r2SCAN+rVV10 predicts that 72.9Nb2O5·14Ga2O3·13.1SiO2 glass (remark: a learned potential made the glass) has a mass density of 4.221 g cm⁻³, a Young's modulus E of 70.4 GPa, an average cation CN of 5.23, a mean bond length ⟨d⟩ of 1.916 Å and a formation energy per atom (E_form) of -2.74 eV/atom.
DFT (r2SCAN) predicts that Fe57Co16Ge15B12 glass (remark: a learned potential made the glass) has a mass density of 7.719 g cm⁻³, a CN_avg of 11.9, a mean bond length ⟨d⟩ of 2.519 Å and a formation energy per atom (E_form) of 0.0411 eV/atom.
DFT (r2SCAN) gives amorphous Ta64Mg36 oxide (remark: a learned potential made the glass) a static relative permittivity of 16.1.
DFT (r2SCAN) predicts that 50.9ZnO·33.5SiO2·15.6In2O3 glass (remark: a learned potential made the glass) has a static relative permittivity of 11.1.